{"formula": "PdSnTeSe3", "sg": "P2_1", "xc": "GGA-PBEsol", "mean nearest-neighbour (NN) distance of selenium for a coordination number of 2 [Å]": 2.545, "mean nearest-neighbour (NN) distance of tellurium for a coordination number of 2 [Å]": 2.716}
{"formula": "ordered WTe2.5Se0.5", "sg": "P1", "xc": "r2SCAN+rVV10", "mean nearest-neighbour (NN) distance of selenium for a coordination number of 2 [Å]": 2.664}
{"formula": "BaAu2SnSeS3", "sg": "P1", "xc": "HSE", "mean nearest-neighbour (NN) distance of selenium for a coordination number of 2 [Å]": 2.492}
{"formula": "Au4Bi4O4Se3S", "sg": "Imm2", "xc": "r²SCAN", "mean nearest-neighbour (NN) distance of selenium for a coordination number of 2 [Å]": 2.510}
{"formula": "K2CdGeSe2S2", "sg": "C2", "xc": "HSE", "mean nearest-neighbour (NN) distance of selenium for a coordination number of 2 [Å]": 2.538, "mean nearest-neighbour (NN) distance of sulfur for a coordination number of 2 [Å]": 2.411}
{"formula": "K2Al2SeS3", "sg": "P1", "xc": "HSE", "mean nearest-neighbour (NN) distance of selenium for a coordination number of 2 [Å]": 2.395}
{"formula": "Al2Se2S", "sg": "P1", "xc": "HSE", "mean nearest-neighbour (NN) distance of selenium for a coordination number of 2 [Å]": 2.395}
{"formula": "P4SeS5", "sg": "P1", "xc": "HSE06+D3", "mean nearest-neighbour (NN) distance of selenium for a coordination number of 2 [Å]": 2.273}